DFT results

With ωB97M-V//ωB97X-D3(BJ), we obtain for e + Fe(C2H4)(CO)4 → CO + Fe(C2H4)(CO)3+ + 2e (dissociative ionization, gas phase) (remark: not checked against measurements; far from the other functionals; the double hybrid and the other functionals disagree; a ground state's spin is unsure) a thermochemical onset at 0 K of 7.73 eV.
With r²SCAN-D4//ωB97X-D3(BJ), we obtain for the ionizing collision of an electron with a free GaOBr molecule producing GaBr + O⁺ + 2e (remark: not checked against measurements) a thermochemical onset at 0 K of 16.99 eV.
Calculations on the gas-phase dissociative electron attachment e⁻ + IrBr → Ir⁻ + Br with B2GP-PLYP-D3(BJ)//ωB97X-D3(BJ) (remark: not checked against measurements) yield a thermochemical onset at 0 K of 1.52 eV.
With r²SCAN-D4//ωB97X-D3(BJ), we obtain for the gas-phase dissociative ionization e⁻ + AlH3(py) → AlH3⁺ + pyridine + 2 e⁻ (py: pyridine) (remark: not checked against measurements) a thermochemical onset at 0 K of 11.49 eV.
Calculations on the gas-phase ion-pair formation e⁻ + InMe(NEtMe) → In(NEtMe)⁺ + CH3⁻ + e⁻ with PBE0-D3(BJ)//ωB97X-D3(BJ) (remark: not checked against measurements) yield a thermochemical onset at 0 K of 7.57 eV.
With r²SCAN-D4//ωB97X-D3(BJ), we obtain for the gas-phase dissociative electron attachment e⁻ + Sr(C5Me5)2 → Sr(C5Me5)⁻ + C5Me5 (remark: not checked against measurements) a thermochemical onset at 0 K of 2.46 eV.
Calculations on the ionizing collision of an electron with a free RhBr(CO) molecule producing Rh(CO) + Br⁺ + 2e with B2GP-PLYP-D3(BJ)//ωB97X-D3(BJ) (remark: not checked against measurements) yield a thermochemical onset at 0 K of 14.33 eV.
With ωB97M-V//ωB97X-D3(BJ), we obtain for the gas-phase dissociative ionization e⁻ + InMe2(CF3) → InMe2⁺ + CF3 + 2 e⁻ (remark: not checked against measurements) a thermochemical onset at 0 K of 8.71 eV.